With r2SCAN, we obtain for Mo2O3(PO4)2 [P21/m] an electrons per atom (filled shells, Mo 4d) of 3.3, a band centre from the valence band top (filled shells, Mo 4d) of -4.46 eV, an electrons per atom (filled shells, P 3p) of 1.0, a band centre from the valence band top (filled shells, P 3p) of -5.16 eV, an electrons per atom (filled shells, O 2p) of 4.8 and a band centre from the valence band top (filled shells, O 2p) of -2.83 eV.
Calculations on CoGd<sub>3</sub> [Pnma] with r2SCAN yield an electrons per atom (filled shells, Gd 5d) of 2.2, a band centre from the Fermi level (filled shells, Gd 5d) of -1.41 eV, an electrons per atom (filled shells, Gd 4f) of 7.0, a band centre from the Fermi level (filled shells, Gd 4f) of -5.30 eV, an electrons per atom (filled shells, Co 3d) of 7.9 and a band centre from the Fermi level (filled shells, Co 3d) of -1.84 eV.
Calculations on Sc<sub>2</sub>TeO<sub>6</sub> [P321] with r2SCAN yield an electrons per atom (filled shells, Sc 3d) of 1.1, a band centre from the valence band top (filled shells, Sc 3d) of -2.48 eV, an electrons per atom (filled shells, Te 5s) of 0.7, a band centre from the valence band top (filled shells, Te 5s) of -8.82 eV, an electrons per atom (filled shells, Te 5p) of 1.2 and a band centre from the valence band top (filled shells, Te 5p) of -5.04 eV.
With r2SCAN+rVV10, we obtain for LaNaSe<sub>4</sub> [P4/nbm] an electrons per atom (filled shells, La 5d) of 1.9, an electrons per atom (filled shells, La 4f) of 0.2, a band centre from the valence band top (filled shells, La 4f) of -1.79 eV, an electrons per atom (filled shells, Se 4p) of 4.4 and a band centre from the valence band top (filled shells, Se 4p) of -2.88 eV.
With r2SCAN, we obtain for CuEuSF [P4/nmm] an electrons per atom (filled shells, Eu 5d) of 0.9, a band centre from the valence band top (filled shells, Eu 5d) of -5.92 eV, an electrons per atom (filled shells, Eu 4f) of 6.9, a band centre from the valence band top (filled shells, Eu 4f) of -0.14 eV, an electrons per atom (filled shells, Cu 3d) of 9.8 and a band centre from the valence band top (filled shells, Cu 3d) of -3.58 eV.
Calculations on C8H8AgN3O3 [P-1] with r2SCAN+rVV10 yield an electrons per atom (filled shells, Ag 4d) of 9.9, a band centre from the valence band top (filled shells, Ag 4d) of -1.52 eV, an electrons per atom (filled shells, C 2p) of 2.7, a band centre from the valence band top (filled shells, C 2p) of -5.40 eV, an electrons per atom (filled shells, O 2p) of 4.8 and a band centre from the valence band top (filled shells, O 2p) of -3.76 eV.
With r2SCAN, we obtain for Zn<sub>3</sub>Pt<sub>2</sub>Hf [P6/mmm] an electrons per atom (filled shells, Hf 5d) of 3.1, a band centre from the Fermi level (filled shells, Hf 5d) of -2.43 eV, an electrons per atom (filled shells, Pt 5d) of 9.1, a band centre from the Fermi level (filled shells, Pt 5d) of -3.73 eV, an electrons per atom (filled shells, Zn 3d) of 10 and a band centre from the Fermi level (filled shells, Zn 3d) of -7.60 eV.
Calculations on Ga<sub>4</sub>ZnSc<sub>5</sub> [P4/mmm] with r2SCAN yield an electrons per atom (filled shells, Sc 3d) of 2.0, a band centre from the Fermi level (filled shells, Sc 3d) of -1.88 eV, an electrons per atom (filled shells, Zn 3d) of 9.9, a band centre from the Fermi level (filled shells, Zn 3d) of -7.35 eV, an electrons per atom (filled shells, Ga 4s) of 1.2 and a band centre from the Fermi level (filled shells, Ga 4s) of -6.74 eV.